First-principles data

amorphous Si0.63Zr0.23Al0.14O0.646N0.856 by r2SCAN meta-GGA (remark: a learned potential made the glass) => ε_s 11.6
amorphous Si0.83B0.17O1.166N0.5 by r2SCAN meta-GGA (remark: a learned potential made the glass) => ε_s 5.00
amorphous Zn52Si30W18 oxide by r2SCAN meta-GGA (remark: a learned potential made the glass) => ε_s 8.68
amorphous Si0.68Y0.2Al0.12O0.566N0.849 by r2SCAN meta-GGA (remark: a learned potential made the glass) => ε_s 10.2
amorphous (SiO2)0.621(Y2O3)0.2(Al2O3)0.117(B2O3)0.062 by r2SCAN meta-GGA (remark: a learned potential made the glass) => ε_s 8.42
amorphous Hf0.94Si0.06O0.8N0.8 by r2SCAN meta-GGA (remark: a learned potential made the glass) => ε_s 22.3
amorphous (ZnO)0.68(SnO2)0.2(HfO2)0.12 by r2SCAN meta-GGA (remark: a learned potential made the glass) => ε_s 15.7
amorphous (HfO2)0.608(Nb2O5)0.139(La2O3)0.127(BaO)0.127 by r2SCAN meta-GGA (remark: a learned potential made the glass) => ε_s 19.6
amorphous Si0.79Zr0.21O0.428N1.048 by r2SCAN meta-GGA (remark: a learned potential made the glass) => ε_s 10.7
amorphous (SiO2)0.59(Al2O3)0.205(MgO)0.205 by r2SCAN meta-GGA (remark: a learned potential made the glass) => ε_s 5.85
amorphous H50B18N18C14 at 2.080 g/cm³ by r2SCAN meta-GGA (remark: a learned potential made the glass) => ε_s 5.39
amorphous Ge14Se36S50 (at.%) by r2SCAN meta-GGA (remark: a learned potential made the glass) => ε_s 6.30
amorphous (Ta2O5)0.6(GeO2)0.4 by r2SCAN meta-GGA (remark: a learned potential made the glass) => ε_s 14.4
amorphous (ZnO)0.462(GeO2)0.308(WO3)0.205(Ga2O3)0.026 by r2SCAN meta-GGA (remark: a learned potential made the glass) => ε_s 10.0
amorphous Si5B51C29N15 (at.%, 2.797 g/cm3) by r2SCAN meta-GGA (remark: a learned potential made the glass) => ε_s 11.8
amorphous (TiO2)0.9(SiO2)0.1 by r2SCAN meta-GGA (remark: a learned potential made the glass) => ε_s 28.8
amorphous (SiO2)0.734(Al2O3)0.133(Li2O)0.133 by r2SCAN meta-GGA (remark: a learned potential made the glass) => ε_s 5.22
amorphous (Ga2O3)0.156(ZnO)0.312(GeO2)0.301(WO3)0.231 by r2SCAN meta-GGA (remark: a learned potential made the glass) => ε_s 11.1
amorphous Si0.63Al0.22B0.1Y0.05O0.907N0.605 by r2SCAN meta-GGA (remark: a learned potential made the glass) => ε_s 7.21
amorphous Si36B35Na29 oxide by r2SCAN meta-GGA (remark: a learned potential made the glass) => ε_s 4.59
amorphous Si0.71Al0.23B0.06O1.129N0.484 by r2SCAN meta-GGA (remark: a learned potential made the glass) => ε_s 6.03
melt-quenched amorphous 24.8Al2O3·33.6ZrO2·32.2SiO2·9.4B2O3 by r2SCAN meta-GGA (remark: a learned potential made the glass) => ε_s 8.12
amorphous Ge20As5Te30S45 (at.%) by r2SCAN meta-GGA (remark: a learned potential made the glass) => ε_s 12.4
amorphous C40B25Si21N14 at 2.907 g/cm³ by r2SCAN meta-GGA (remark: a learned potential made the glass) => ε_s 14.0
amorphous (SiO2)0.602(La2O3)0.175(TiO2)0.193(Y2O3)0.03 by r2SCAN meta-GGA (remark: a learned potential made the glass) => ε_s 12.2
amorphous (Ta2O5)0.587(SiO2)0.413 by r2SCAN meta-GGA (remark: a learned potential made the glass) => ε_s 11.8
amorphous (ZnO)0.5(GeO2)0.2(WO3)0.2(MgO)0.1 by r2SCAN meta-GGA (remark: a learned potential made the glass) => ε_s 11.6
amorphous Ge50Sb20Se30 (at.%) by r2SCAN meta-GGA (remark: a learned potential made the glass) => ε_s 26.9
amorphous (Ta2O5)0.333(TiO2)0.667 by r2SCAN meta-GGA (remark: a learned potential made the glass) => ε_s 24.9
amorphous Ge29As5Se66 (at.%) by r2SCAN meta-GGA (remark: a learned potential made the glass) => ε_s 8.56
amorphous Sn70Zn25Mg5 oxide by r2SCAN meta-GGA (remark: a learned potential made the glass) => ε_s 15.3
amorphous (SiO2)0.734(B2O3)0.203(P2O5)0.063 by r2SCAN meta-GGA (remark: a learned potential made the glass) => ε_s 3.69